At the HISS level, Al on Si's site next to a vacancy of O in α-quartz SiO2 (space group P3221) (net spin 0 μB at charge +1 and 1 μB at charge 0, in a metastable form at charge +1) (remark: it has rearranged away from the named sites; one charge is never the lowest (negative U); such values missed their lab check) shows a Franck–Condon energy E$_{FC}$ in final charge state +1, from the ground-state geometry of initial charge state 0 of 3.25 eV and a Franck–Condon energy E$_{FC}$ in final charge state 0, from the ground-state geometry of initial charge state +1 of 3.08 eV.
According to r²SCAN, a Co-on-Si substitution in beta-SiC (net spin 1 μB at charge 0 and 2 μB at charge -1, in a metastable form at charge -1) (remark: such values missed their lab check) has a Franck–Condon energy E$_{FC}$ in final charge state 0, from the ground-state geometry of initial charge state -1 of 0.31 eV, a Huang–Rhys factor for lattice relaxation after the charge-state change -1 → 0, evaluated in charge state 0 of 5.7, an effective vibrational energy ħΩ of the charge 0 state along the 0/-1 configuration coordinate of 46 meV, a Franck–Condon energy E$_{FC}$ in final charge state -1, from the ground-state geometry of initial charge state 0 of 0.32 eV, a Huang–Rhys factor for lattice relaxation after the charge-state change 0 → -1, evaluated in charge state -1 of 5.4 and an effective vibrational energy ħΩ of the charge -1 state along the 0/-1 configuration coordinate of 50 meV.
According to HISS, a Ga-on-Mg substitution in B1 MgO (net spin 1 μB at charge 0 and 0 μB at charge -1) (remark: one charge is never the lowest (negative U); such values missed their lab check) has a Franck–Condon energy E$_{FC}$ in final charge state 0, from the ground-state geometry of initial charge state -1 of 1.59 eV, a Huang–Rhys factor for lattice relaxation after the charge-state change -1 → 0, evaluated in charge state 0 of 23, an effective vibrational energy ħΩ of the charge 0 state along the 0/-1 configuration coordinate of 65 meV, a Franck–Condon energy E$_{FC}$ in final charge state -1, from the ground-state geometry of initial charge state 0 of 1.57 eV, a Huang–Rhys factor for lattice relaxation after the charge-state change 0 → -1, evaluated in charge state -1 of 21 and an effective vibrational energy ħΩ of the charge -1 state along the 0/-1 configuration coordinate of 69 meV.
At the DD-r2SCAN level, the complex formed by an O vacancy and a S-on-O substitution in monoclinic HfO$_{2}$ (space group P2$_{1}$/c) (on the O site with 3 Hf neighbours at a mean 2.08 Å and the O site with 3 Hf neighbours at a mean 2.08 Å, net spin 1 μB at charge +3 and 0 μB at charge +2, in a metastable form at charge +3) (remark: it has rearranged away from the named sites; one charge is never the lowest (negative U); such values missed their lab check) shows a Franck–Condon energy E$_{FC}$ in final charge state +3, from the ground-state geometry of initial charge state +2 of 1.04 eV, a Huang–Rhys factor for lattice relaxation after the charge-state change +2 → +3, evaluated in charge state +3 of 33, an effective vibrational energy ħΩ of the charge +3 state along the +3/+2 configuration coordinate of 25 meV, a Franck–Condon energy E$_{FC}$ in final charge state +2, from the ground-state geometry of initial charge state +3 of 1.28 eV, a Huang–Rhys factor for lattice relaxation after the charge-state change +3 → +2, evaluated in charge state +2 of 39 and an effective vibrational energy ħΩ of the charge +2 state along the +3/+2 configuration coordinate of 28 meV.
According to HSE06, Ga on Ge's site next to Ga on Ge's site in diamond-cubic Ge (space group Fd-3m) (net spin 1 μB at charge -1 and 0 μB at charge -2) (remark: the pair isn't bound at some charges; from an extrapolated curve; such values missed their lab check) has a Franck–Condon energy E$_{FC}$ in final charge state -1, from the ground-state geometry of initial charge state -2 of 0.12 eV and a Huang–Rhys factor for lattice relaxation after the charge-state change -2 → -1, evaluated in charge state -1 of 8.0.
At the r²SCAN level, a Hg-on-Al substitution in α-Al$_{2}$O$_{3}$ (space group R$\bar{3}$c) (net spin 0 μB at charge -1 and 1 μB at charge -2) (remark: from an extrapolated curve; such values missed their lab check) shows a Franck–Condon energy E$_{FC}$ in final charge state -2, from the ground-state geometry of initial charge state -1 of 1.22 eV and a Huang–Rhys factor for lattice relaxation after the charge-state change -1 → -2, evaluated in charge state -2 of 24.
According to DD-r2SCAN, a Mn-on-Al substitution in w-AlN (net spin 4 μB at charge 0 and 5 μB at charge -1) (remark: such values missed their lab check) has a Franck–Condon energy E$_{FC}$ in final charge state 0, from the ground-state geometry of initial charge state -1 of 0.83 eV, a Huang–Rhys factor for lattice relaxation after the charge-state change -1 → 0, evaluated in charge state 0 of 11, an effective vibrational energy ħΩ of the charge 0 state along the 0/-1 configuration coordinate of 66 meV, a Franck–Condon energy E$_{FC}$ in final charge state -1, from the ground-state geometry of initial charge state 0 of 0.90 eV, a Huang–Rhys factor for lattice relaxation after the charge-state change 0 → -1, evaluated in charge state -1 of 13 and an effective vibrational energy ħΩ of the charge -1 state along the 0/-1 configuration coordinate of 63 meV.
According to DD-r2SCAN, a Se vacancy in sphalerite ZnSe (net spin 0 μB at charge +2 and 1 μB at charge +1) (remark: one charge is never the lowest (negative U); such values missed their lab check) has a Franck–Condon energy E$_{FC}$ in final charge state +2, from the ground-state geometry of initial charge state +1 of 1.10 eV.